Within rev-vdW-DF2 on r2SCAN+rVV10 geometries, one H2 molecule in amorphous In2O3 (remark: not checked against measurements; a learned potential made the glass; for the intact gas, which may also react with the glass; in some cells a lower path may be missing, or the barrier is only a lower bound for its path) is found to have a median permeation activation energy E$_{P}$ (5 cells, maximum along the most favorable pathway through the glass, measured from the free gas) of 2.07 eV and a migration barrier from the lowest-energy site to the highest saddle point on the most favorable path through the glass, median across 5 simulation cells of 1.82 eV.
Within r2SCAN on r2SCAN+rVV10 geometries, one He atom in BSG dielectric containing four boron atoms per 15 silicon atoms (represented by Si$_{30}$B$_{8}$O$_{72}$) (at one cell's bottleneck, in a ring of 6 Si, 2 B and 8 O atoms, centred 2.07 Å from the nearest atom of the undisturbed glass, closest contact He to O 2.26 Å) (remark: not checked against measurements; the glass is a bond-switching model) is found to have a permeation barrier (highest point on the lowest-barrier path through the glass, relative to the free gas) of 0.31 eV and a diffusion barrier (highest point on the lowest-barrier path through the glass, relative to the lowest-energy site) of 0.32 eV.
Within r2SCAN+rVV10, one Ne atom in amorphous-phase InGaZnO$_{4}$ (at one cell's bottleneck, in a ring of 2 Ga, 3 In, 1 Zn and 6 O atoms, centred 1.75 Å from the nearest atom of the undisturbed glass, closest contact Ne to O 2.27 Å) (remark: not checked against measurements; a learned potential made the glass; bonds of the glass change; a lower path may be missing) is found to have a permeation barrier (highest point on the lowest-barrier path through the glass, relative to the free gas) of 2.48 eV, a diffusion barrier (highest point on the lowest-barrier path through the glass, relative to the lowest-energy site) of 1.91 eV and a zero-point vibrational energy correction to the permeation barrier height of 0.04 eV.
One triplet O2 molecule in amorphous-phase Y$_{2}$Si$_{2}$O$_{7}$ (at the migration bottleneck of one glass model, centred 1.76 Å from the nearest atom before gas insertion, tightest contact 2.29 Å from guest O to host O) was studied in PBE0-D3(BJ) on r2SCAN+rVV10 geometries (remark: not checked against measurements; a learned potential made the glass; the search can miss sites where the gas takes an electron or reacts; what the saddle joins is unconfirmed; the top is approximate, as no saddle converged), where its permeation barrier (highest point on the lowest-barrier path through the glass, relative to the free gas) equals 2.14 eV and its diffusion barrier (highest point on the lowest-barrier path through the glass, relative to the lowest-energy site) equals 1.91 eV.
Within r2SCAN+rVV10, one H2 molecule in amorphous-phase GeSe (remark: not checked against measurements; a learned potential made the glass; in some cells the top is approximate, as no saddle converged, or a lower path may be missing) is found to have a median permeation activation energy E$_{P}$ (5 cells, maximum along the most favorable pathway through the glass, measured from the free gas) of 0.73 eV, a zero-point-corrected permeation barrier (maximum along the most favorable pathway through the glass, referenced to the isolated gas-phase species, median of 5 simulation cells) of 0.83 eV, a migration barrier from the lowest-energy site to the highest saddle point on the most favorable path through the glass, median across 5 simulation cells of 0.75 eV and a zero-point-corrected migration barrier (maximum along the most favorable pathway through the glass, referenced to the deepest site, median of 5 simulation cells) of 0.78 eV.
One H2O molecule in amorphous-phase ZnSnO$_{3}$ was studied in r2SCAN on r2SCAN+rVV10 geometries (remark: not checked against measurements; a learned potential made the glass; for the intact gas, which may also react with the glass; may be too low, as a cell with no path isn't counted), where its barrier to permeation (highest point of the easiest path through the glass, relative to the free gas, median from one cell) equals 2.82 eV.
One N2 molecule in amorphous-phase MgAl$_{2}$O$_{4}$ (at one cell's bottleneck, in a ring of 3 Al, 2 Mg and 5 O atoms, centred 1.63 Å from the nearest atom of the undisturbed glass, closest contact N to O 2.28 Å) was studied in PBE0-D3(BJ) on r2SCAN+rVV10 geometries (remark: not checked against measurements; a learned potential made the glass; bonds of the glass change; a lower path may be missing), where its permeation barrier (highest point on the lowest-barrier path through the glass, relative to the free gas) equals 4.82 eV.
Within r2SCAN+rVV10, one NO molecule in low-density SiO$_{2}$ glass (at one cell's bottleneck, in a ring of 9 Si and 9 O atoms, centred 2.59 Å from the nearest atom of the undisturbed glass, closest contact O to O 2.72 Å) (remark: not checked against measurements; the glass is a bond-switching model; the search can miss sites where the gas takes an electron or reacts) is found to have a permeation barrier (highest point on the lowest-barrier path through the glass, relative to the free gas) of -0.14 eV, a diffusion barrier (highest point on the lowest-barrier path through the glass, relative to the lowest-energy site) of 0.14 eV and a zero-point vibrational energy correction to the permeation barrier height of 0.02 eV.
Within r2SCAN on r2SCAN+rVV10 geometries, one NH3 molecule in amorphous-phase As$_{2}$Se$_{3}$ (remark: not checked against measurements; a learned potential made the glass; in some cells one of the path's saddles is unconfirmed, so the barrier may be too low, or a lower path may be missing) is found to have a median permeation activation energy E$_{P}$ (5 cells, maximum along the most favorable pathway through the glass, measured from the free gas) of 0.64 eV.
One Ar atom in amorphous-phase Y$_{2}$O$_{3}$ (single-cell bottleneck, center-to-nearest-atom distance 1.69 Å in the pristine glass, closest approach 2.68 Å between Ar and O) was studied in rev-vdW-DF2 on r2SCAN+rVV10 geometries (remark: not checked against measurements; a learned potential made the glass; bonds of the glass change; what the saddle joins is unconfirmed; a lower path may be missing; the top is approximate, as no saddle converged), where its permeation barrier (highest point on the lowest-barrier path through the glass, relative to the free gas) equals 3.90 eV and its diffusion barrier (highest point on the lowest-barrier path through the glass, relative to the lowest-energy site) equals 3.26 eV.
Within rev-vdW-DF2 on r2SCAN+rVV10 geometries, one triplet O2 molecule in amorphous-phase Zr$_{2}$Al$_{2}$O$_{7}$ (remark: not checked against measurements; a learned potential made the glass; the search can miss sites where the gas takes an electron or reacts; for the intact gas, which may also react with the glass; may be too low, as a cell with no path isn't counted; in some cells the gas is partly an ion, which semilocal DFT favours, or some of the gas's spin passes to the glass, or a lower path may be missing) is found to have a median permeation activation energy E$_{P}$ (3 cells, maximum along the most favorable pathway through the glass, measured from the free gas) of 4.33 eV and a migration barrier from the lowest-energy site to the highest saddle point on the most favorable path through the glass, median across 3 simulation cells of 3.31 eV.
One NO molecule in organosilica glass (SiCOH) with equimolar CH3 and Si (model composition Si$_{22}$C$_{22}$O$_{33}$H$_{66}$) (single-cell bottleneck, center-to-nearest-atom distance 1.68 Å in the pristine glass, closest approach 2.50 Å between O and H) was studied in rev-vdW-DF2 on r2SCAN+rVV10 geometries (remark: not checked against measurements; the glass is a bond-switching model; the search can miss sites where the gas takes an electron or reacts; what the saddle joins is unconfirmed; one of the path's saddles is unconfirmed, so the barrier may be too low; a lower path may be missing; the top is approximate, as no saddle converged), where its permeation barrier (highest point on the lowest-barrier path through the glass, relative to the free gas) equals 0.13 eV and its diffusion barrier (highest point on the lowest-barrier path through the glass, relative to the lowest-energy site) equals 0.39 eV.